Calculated properties

1. Ti$_4$TaV$_3$Mn$_2$ (#38), +2% [100] uniaxial strain: DFT-r2SCAN density of states within about 0.2 eV of the Fermi level 1.257 states/eV per atom, energy relative to the unstrained cell 2.991 meV/atom, uniaxial stress, positive in tension 3.219 GPa
2. Mg$_6$Zn$_2$N (#225): r²SCAN-L density of states within about 0.2 eV of the Fermi level 0.328 states/eV per atom
3. YAuZn2Ge (I4mm): DFT-HSE06 density of states within about 0.2 eV of the Fermi level 0.215 states/eV per atom
4. rock-salt indium(III) arsenide (#225): DFT-r2SCAN density of states within about 0.2 eV of the Fermi level 0.543 states/eV per atom, mean Fermi velocity 7.956 10⁵ m/s
5. Pt$_5$Cu (#65): DFT-r2SCAN density of states within about 0.2 eV of the Fermi level 0.940 states/eV per atom
6. MoNi (P4/mmm): DFT (LDA) density of states within about 0.2 eV of the Fermi level 1.113 states/eV per atom, mean Fermi velocity 3.932 10⁵ m/s, shear modulus (Hill average) 100.8 GPa, Young's modulus (Hill average) 269.9 GPa, elastic constant C11 480.2 GPa, elastic constant C12 131.4 GPa
7. MgHfZnGa (Pmmm): AM05 density of states within about 0.2 eV of the Fermi level 0.337 states/eV per atom, mean Fermi velocity 6.340 10⁵ m/s
8. NbMo$_2$CrO$_6$ (#146), at the lattice parameters of VMo$_2$CrO$_6$: MS1 (remark: doubtful: the run may have ended in a false, metastable or unconverged electronic or spin state) density of states within about 0.2 eV of the Fermi level 0.371 states/eV per atom, largest spin moment on one atom 0.002 μB
9. YNbSi (P4/nmm): DFT (LDA) density of states within about 0.2 eV of the Fermi level 1.035 states/eV per atom
10. Y2SiAlC (P4/mmm), on the lattice of Y2GaAlC: DFT-PBEsol density of states within about 0.2 eV of the Fermi level 0.484 states/eV per atom
11. Hf$_2$SnSb$_3$ (#115): N12 density of states within about 0.2 eV of the Fermi level 0.338 states/eV per atom, shear modulus (Hill average) 53.46 GPa, Young's modulus (Hill average) 136.6 GPa, elastic constant C11 150.5 GPa, elastic constant C12 102.4 GPa, elastic constant C13 49.50 GPa
12. La3AlS (Pm-3m), on the lattice of La3ScS: M06-SX density of states within about 0.2 eV of the Fermi level 0.393 states/eV per atom
13. CaMgPd$_2$Zn (#119): DFT-HSE06 density of states within about 0.2 eV of the Fermi level 0.324 states/eV per atom
14. Y$_2$RuPdZn (#44): r²SCAN+rVV10 density of states within about 0.2 eV of the Fermi level 0.509 states/eV per atom
15. CoNiSn$_4$ (#123): AM05 density of states within about 0.2 eV of the Fermi level 0.392 states/eV per atom
16. TaInS2 (P-6m2): DFT-HSE06 density of states within about 0.2 eV of the Fermi level 0.333 states/eV per atom, mean Fermi velocity 5.103 10⁵ m/s